First-principles data

transition-state theory with Eckart tunneling on PW6B95-D3(BJ)//ωB97X-D3(BJ) run on the gas-phase protolysis PtF6 + N2H4 → Pt(NH2NH)F5 + HF (remark: the same calculation in ωB97M-V missed its lab check on rates; in ωB97M-V at 300 °C it's limited by collisions, so only an upper bound; overstated, as the saddle lies below the reactants; strong spin-orbit coupling is left out) finished: base-10 logarithm of the limiting high-pressure rate constant k∞ in cm³ molecule⁻¹ s⁻¹ at 100 °C = -9.4, base-10 logarithm of the limiting high-pressure rate constant k∞ in cm³ molecule⁻¹ s⁻¹ at 200 °C = -9.3, base-10 logarithm of the limiting high-pressure rate constant k∞ in cm³ molecule⁻¹ s⁻¹ at 300 °C = -9.3, base-10 logarithm of the limiting high-pressure rate constant k∞ in cm³ molecule⁻¹ s⁻¹ at 400 °C = -9.3
r2SCAN+rVV10 run on unterminated a-InGaZnO₄ slab, etch step NF3(g) → F (on 2 Zn) + NF2 (on 1 O) (NF3 breaking its N-F bond), 1.16 nm² surface cell (remark: one patch of a glass that a learned potential made) finished: scissile F–N bond length in the transition structure = 1.68 Å
PBEsol on HSE06 geometries run on monoclinic HfO2(001) on amorphous SiO2, O vacancy (charge -2; 3.5 Å into the monoclinic HfO2 from the interface; nearest its centre are Hf at 1.8 Å, Hf at 1.9 Å and Hf at 2.0 Å) in a stack (remark: atoms' shifts narrowly missed their lab check; one small model of the interface) finished: defect-induced initial-state O 1s CLS of a single atom at 2.8 Å from the centre of the defect = -0.41 eV, defect-induced O 1s BE shift without final-state effects (mean of 3 atoms 2.9 Å from the defect center) = -0.36 eV, defect-induced initial-state O 1s CLS of a single atom at 3.1 Å from the centre of the defect = -0.48 eV, defect-induced initial-state O 1s CLS of a single atom at 3.2 Å from the centre of the defect = -0.76 eV, defect-induced initial-state Hf 4f CLS of a single atom at 3.2 Å from the centre of the defect = -0.65 eV, defect-induced initial-state O 1s CLS of a single atom at 3.3 Å from the centre of the defect = -0.45 eV
rev-vdW-DF2 run on CO loss from adsorbed Ir(hfac)(CO)₂, Ir(hfac)(CO)₂* → Ir(hfac)(CO)* + CO*, on Ir(111) at an B precoverage of 23.0 nm⁻², 1.61 nm² cell, hfac: hexafluoroacetylacetonate (remark: this method missed its lab check on clean surfaces' barriers; the surface itself rearranges; the layer rearranges into a higher form than its reference, and a lower one may exist; the layer has a lower arrangement that the search missed; the search may have missed a lower arrangement of the layer) finished: forward barrier Ea,fwd, referenced to the adsorbed reactant = 0.86 eV
r2SCAN ΔSCF run on amorphous Ga-Zn oxide (Ga:Zn = 1:1), Zn atom (neighbours O at 1.86, 1.88 and 1.89 Å; nearest metal Zn at 2.98 Å; 2.13 Å from the defect) at an O vacancy (charge +2; the missing O was bonded to 4 Zn; nearest metals Zn at 1.8 Å, Zn at 2.1 Å, Zn at 2.4 Å, Zn at 2.5 Å and Ga at 3.0 Å) (remark: not checked against measurements; a learned potential made the glass; without the cell's charged background, about 0.2 eV higher per unit of positive charge) finished: Zn 2p BE shift vs. mean Zn BE of the defect-free film = 0.38 eV
r2SCAN meta-GGA run on VN (P-6m2), dissolved Be, rich limits set by the pure elements or spontaneous vacancies, ignoring other compounds (remark: this method missed its lab check; a structure wasn't relaxed in its final electronic state; this route is in doubt) finished: equilibrium Ea for V-vacancy-assisted diffusion from the ground-state site, V-rich = 7.70 eV, equilibrium activation energy Q for diffusion via N vacancies in the V-rich limit, measured from its lowest-energy site = 5.36 eV, equilibrium activation energy Q for diffusion via V vacancies in the N-rich limit, measured from its lowest-energy site = 3.39 eV, N-rich equilibrium activation enthalpy of diffusion via V_N, with its most stable site as the zero of energy = 11.88 eV
r2SCAN+rVV10 run on Mg-Zr co-doped h-BN-like AlN (8.33% Mg, 8.33% Zr of cation sites), constrained to be planar, epitaxially strained to the (0001) plane of the wurtzite phase at +2% biaxial strain, single Al₄₀Mg₄Zr₄N₄₈ SQS (remark: not checked against measurements) finished: total energy difference with respect to the wurtzite-phase film = 193.8 meV per formula unit
r2SCAN meta-GGA run on SnO₂ (P42/mnm) with a substitutional selenium concentration of 1.1×10²¹ cm⁻³ (4.17% of the tin positions), periodic dopants in charge state q = 0, undoped lattice parameters from r2SCAN (remark: not checked against measurements) finished: mean linear strain ε_lin if the fixed-cell constraint were released = -0.029 %, (c − c₀)/c₀ expected on cell optimisation = -0.007 %, stress-free strain perpendicular to c = -0.039 %, Δa/a per unit doping concentration = -0.25 Å^3, theoretical shift in band-gap energy when only the dopants' lattice strain is included = 0.009 eV
ωB97M-V//ωB97X-D3(BJ) run on vapor-phase oxidative addition (OA) step Pt(CH₃)₂ + HBr → PtH(CH₃)₂Br (remark: this method missed its lab check on transition metals' reaction enthalpies; the path may end in a higher isomer of the product) finished: heat of reaction ΔH at 298 K = -113.0 kJ/mol, ΔrG(100 °C, 1 bar) = -62.7 kJ/mol, ΔrG(200 °C, 1 bar) = -48.7 kJ/mol, ΔrG(300 °C, 1 bar) = -34.7 kJ/mol, ΔrG(400 °C, 1 bar) = -20.7 kJ/mol
transition-state theory on r2SCAN+rVV10 run on a-Ta₂O₅, reaction Ta-O + H2S → Ta-SH + H-O of one molecule with one Ta-O bond, single typical site: bond length 2.02 Å, Ta under attack with 6 O neighbors, departing O with 2 Ta neighbors and a bond angle of 167° (remark: not checked against measurements; a learned potential made the glass; other bonds change too; may be several orders of magnitude too high; the search is unsure in glasses with a metal; includes the molecule's move from another atom, where it may react more easily; the attacked bond doesn't fully break; no tunnelling or back reaction) finished: base-10 logarithm of the unimolecular rate constant in s⁻¹ for reaction of the pre-reactive complex at 25 °C = -11.7
r2SCAN on r2SCAN+rVV10 geometries run on (101) surface of α-cristobalite SiO₂ with a single-silanol density of 4.9 nm⁻², C atom (bonded to 3 H and C; one of 3 alike) of intact adsorbed Al(OEt)3, at a coverage of 0.61/nm² finished: net Bader charge of the carbon atom in the ground state = 0.11 e, QTAIM charge of C in the presence of the core hole, including the hole's charge = -1.09 e, adsorbate Bader electron gain in the core-hole state (overstates charge transfer) = 0.05, max–min spread in initial-state C 1s chemical shifts among like atoms = 0.31 eV
HSE06 hybrid DFT run on BN (F-43m), C on N's site next to C on N's site, in its lowest form at each charge (remark: not checked against measurements) finished: relaxation volume in charge state -1 with the Fermi level at the valence band maximum = 3.9 Å^3, V_rel (q = -1, EF = CBM) = 3.4 Å^3, min. slope of formation energy vs. (001) biaxial tensile strain across orientational variants of the defect, q = -1, EF = VBM = -191 meV/%, upper bound over defect orientations of the formation energy change per unit tensile biaxial strain in the (001) plane, charge -1, Fermi level at VBM = -76 meV/%, strain derivative of the defect formation energy for uniaxial stress along [110] (tensile strain positive), charge state -1, EF at the VBM, minimum over defect orientations = -97 meV/%, strain coefficient of the formation energy (tension positive) for uniaxial loading along [110] with free lateral relaxation, most positive over orientations, charge -1, Fermi level at EV = 12 meV/%
r2SCAN+rVV10//rev-vdW-DF2 run on B atom adsorbed on Rh(111) at a B precoverage of 23.5 nm⁻², surface cell area 1.57 nm² (remark: the same calculation in rev-vdW-DF2 missed its lab check on clean surfaces; the surface itself rearranges; the layer has a lower arrangement that the search missed; the search may have missed a lower arrangement of the layer; the slab's lower magnetic state isn't used; the clean surface's cell may differ in width) finished: ΔE_ads relative to the clean surface (positive = weaker adsorption) = -0.05 eV
HSE06 on r2SCAN geometries run on crystalline GaAlAs₂ (P-4m2) with 6.8×10²⁰ cm⁻³ of Si impurities at 6.25% Al-site occupancy, long-range-ordered alloy, regularly spaced neutral dopants, constrained to the pristine r2SCAN cell, no SO coupling (remark: this method missed its lab check; the sampled k-points may miss some valleys) finished: Fermi level position with respect to the valence band edge (EF − Ev) = 2.182 eV, shift of the absorption edge to higher energy = 0.315 eV, electron optical mass = 0.329 mₑ, plasma energy Ep without background dielectric screening = 1.69 eV
ωB97M-V/C-PCM//B3LYP-D4 run on the aqueous reaction H2O2 + Ti(OH)3(NHTiF3) → TiF3(OOH) + Ti(OH)3(NH2), undissociated molecules at 1 mol/L in pure water, no explicit solvent (remark: checked against only a few measurements) finished: G(products) − G(reactants) at 25 °C = -76.9 kJ/mol
PBEsol ΔSCF on r2SCAN+rVV10 geometries run on Si(100)-(2×1), with one NH2 and one H on each dimer, and every NH2 on the same side of the row, surface Si atom (bonded to H and 2 Si, and to C of the adsorbate; 1.6 Å below the adsorbate-free surface's top heavy atom) beside reacted HCOOH (inserted into a surface Si-Si bond), coverage 0.85 per nm² (remark: other products may be lower) finished: Si 2p3/2 core ionization energy (relative to the vacuum level of the surface with no adsorbate, calibrated using one experimental peak) = 103.88 eV, Si 2p3/2 BE shift from the substrate signal = 0.49 eV
ωB97M-V/SMD//B3LYP-D4 run on the second transition state in the aqueous cleavage of the Mo-O bond of MoO2(OH)-OMoO2OH (a cluster model of MoO3) by HF2⁻, 2 further explicit waters, etchant at 1 mol/L, a path on which the metal first binds the new group; at this point: Mo-F forms and H transfer finished: Mo-O WBO (bond to leaving group) = 0.67, IAO charge on the central Mo atom = 1.93 e, intrinsic atomic orbital (IAO) charge of the departing oxygen = -0.82 e, WBI of the forming Mo–F bond = 0.12
HSE06 hybrid DFT run on interstitial O near the interface of HfO2 on Si(001), 6.5 Å into the amorphous HfO2 from interface 1, the upper (001) face of Si against HfO2, bonded to 3 Hf + 1 O at charge 0, bonded to 3 Hf at charge -2 (remark: one site in one model) finished: net spin polarization N↑ − N↓ in charge state 0 = 0.00 Bohr magnetons, shortest bond length of the O atom, to O, charge state 0 = 1.417 Å, IAO partial charge on O (charge state 0) = -0.39 e
r2SCAN meta-GGA run on tantalum mononitride (P-62m), vacancy-mediated La diffusion, substituting for Ta, as a complex with a vacant Ta site (remark: a structure wasn't relaxed in its final electronic state) finished: Bader atomic charge of lanthanum in the transition-state configuration = 1.20 e, La magnetic moment at the saddle point = 0.02 Bohr magnetons, saddle-point relaxation volume = 15.7 Å^3, d_min(La-N) at the TS = 2.23 Å
RPBE//rev-vdW-DF2 run on SiHCl3 adsorbed on Si-terminated MnP-type RhSi(011) (axes b < a < c) precovered with 12.6 Si per nm², 1.58 nm² cell (remark: the same calculation in rev-vdW-DF2 missed its lab check on clean surfaces; the search may have missed a lower arrangement of the layer) finished: E_ads (negative if bound) = 0.24 eV
PBEsol on HSE06 geometries run on 4H-silicon carbide, substitutional B impurity at the C site complexed with a substitutional vanadium impurity at the Si site, 4H polytype, charge -1, spin 1/2, on the quasi-cubic site of C and the quasi-cubic site of Si, about Cs symmetry, nucleus: V with 3 C at 1.97 to 1.98 Å and 1 B at 2.00 Å, part of the defect and with the most spin (remark: transition-metal guests' couplings missed their lab check; a mean over unlike nuclei or directions; sensitive to the k-mesh; the orbital term is left out, and may be large) finished: isotropic hyperfine constant a_iso of vanadium-51 = -48.2 MHz, vanadium-51 axial hyperfine parameter b (with A∥ = a + 2b) = -61.9 MHz
r2SCAN+rVV10 run on bare Ru(0001), band of the W-F stretch of F bonded to W (one mode per cell) at the reacting site after the step WF4* → WF3* + F* (earlier: WF6 dissociates at its bond to F, then the fragment gives F to the face), 1.0 nm² cell (remark: the product may have lower forms) finished: bond length averaged over the stretching bonds = 1.882 Å, Cartesian interatomic force constant along the bond = 24.2 eV/Å²
HSE06 + one-dimensional multiphonon theory run on rutile stannic oxide, substitutional Pt impurity at the Sn site, total magnetic moment 1 μB for q = +1 and 0 μB for q = 0 (remark: such values missed their lab check badly, and real capture can be far faster) finished: σp(T = 300 K) for direct multiphonon capture of a hole at a defect of charge 0 = 1.2e-14 cm², σp(T = 150 K) for direct multiphonon capture of a hole at a defect of charge 0 = 1.7e-14 cm², σp(T = 450 K) for direct multiphonon capture of a hole at a defect of charge 0 = 9.7e-15 cm², direct multiphonon rate coefficient for hole capture at T = 300 K into the defect with initial charge q = 0 = 1.2e-07 cm³/s, apparent activation energy Eσ for hole capture at charge 0, from the cross-section near 300 K = -0.01 eV
RPBE//rev-vdW-DF2 run on the reaction SiH3Cl* → SiH3* + Cl* on Si-terminated TaSi2(10-12) precovered with 7.9 Br per nm², 1.53 nm² cell (remark: the surface itself rearranges; the layer rearranges into a lower form than its reference; an adsorbed state may be short-lived; the layer has a lower arrangement that the search missed; the layer rearranges into a higher form than its reference, and a lower one may exist; may include a further rebuilding of the surface) finished: transition-state energy relative to the separately adsorbed products = 0.63 eV
HSE06 on r2SCAN geometries run on non-crystalline In–Ga–Zn oxide with [In]:[Ga]:[Zn] = 2:1:3, Zn atom (bonded to 5 O; 3.63 Å from the defect) at an O vacancy holding one H (charge -1; as H on metal; the missing O was bonded to 1 In and 3 Zn; nearest metals Zn at 2.0 Å, Zn at 2.2 Å, In at 2.2 Å, Zn at 2.4 Å and Zn at 3.2 Å) (remark: such values missed their lab check; a learned potential made the glass; it may ionize in a larger cell; metals trap two of the electrons, and in HSE06 such forms are almost never as stable as charge +1) finished: ⁶⁷Zn quadrupole coupling constant (C_Q) = -34.4 MHz
TASK on r2SCAN+rVV10 geometries run on a shorted capacitor of polar (Pca21) HfO2 (001) between W(110) electrodes, 8 cation planes thick, bcc W strained to fit the film, abrupt single-domain model, polarization counted from cubic fluorite, with 1/2 N added for each outermost cation at its top interface, polarized toward the top interface (remark: not checked against measurements) finished: electric field in the film perpendicular to the interfaces (positive in the polarisation direction) = 1.1 MV/cm
DD-PBE0 on HSE06 geometries run on wurtzite aluminum nitride, Hf-Hf pair (Hf_Al–Hf_Al), charge +1, spin 1/2, about Cs symmetry, nucleus: Al with 4 N at 1.86 to 1.90 Å, 3.15 Å from the atom with the most spin, mean of 2 alike (remark: the isotropic part lacks core polarization) finished: isotropic component of the aluminum-27 hyperfine interaction = 16.0 MHz, ²⁷Al dipolar hyperfine coupling b (A∥ = a_iso + 2b) = 0.88 MHz
r2SCAN+rVV10 run on amorphous Y2Si2O7, reaction Si-O + NH3 → Si-NH2 + H-O of one molecule with one Si-O bond, at one 1.67 Å bond picked as typical, with the attacked Si bonded to 4 O, and the leaving O to 2 Si at an angle of 123° to the bond (remark: not checked against measurements; a learned potential made the glass; other bonds change too; the search is unsure in glasses with a metal) finished: energy of the pre-reaction complex relative to the gas-phase molecule and the bare glass = 2.06 eV
HSE06 on r2SCAN geometries run on a-In-Ga-O (cation ratio In:Ga = 2:1), O atom (bonded to 2 In and 1 Ga at 1.81 to 2.12 Å), quenched sample no. 3, free of defects (remark: such values missed their lab check; a learned potential made the glass) finished: ¹⁷O C_Q = 5.63 MHz
r2SCAN meta-GGA run on Zr at the Σ19 (116)[1-10] symmetric tilt grain boundary in bcc Mo, substituting for Mo 2.1 Å from the boundary plane, one solute atom per 0.61 nm² (remark: this method missed its lab check) finished: E_seg vs. substitutional solute in bulk Mo (E_seg < 0: segregation favored) = -1.00 eV
harmonic transition-state theory on optB88-vdW//rev-vdW-DF2 run on SiH₃Cl* dissociation to SiH₂Cl* and H* on the Ni/Si-terminated NiSi(111) surface at a preadsorbed Ni coverage of 7.8 nm⁻², surface cell area 1.16 nm² (remark: the same calculation in rev-vdW-DF2 missed its lab check on clean surfaces' barriers; the saddle is mainly another motion than the bond's breaking) finished: log10 of the reactive sticking probability at 300 °C = 0.0
LAK with a full core hole on r2SCAN geometries run on a-In-Ga-O (cation ratio In:Ga = 1:2), O atom (neighbours Ga at 1.80 Å (which has 4 O), In at 2.10 Å (5 O), In at 2.31 Å (6 O)), melt-quench model no. 8, without defects, 1 eV smearing, energy calibration from the experimental ZnO peak position (remark: not checked against measurements; a learned potential made the glass) finished: O K-edge absorption intensity at the top of peak 1 of 3 (as a cross section) = 1.11 Mb, X-ray absorption cross-section σ at the 2nd of 3 O K-edge peaks = 0.98 Mb, O K-edge absorption cross section at the 3rd of 3 peaks = 0.42 Mb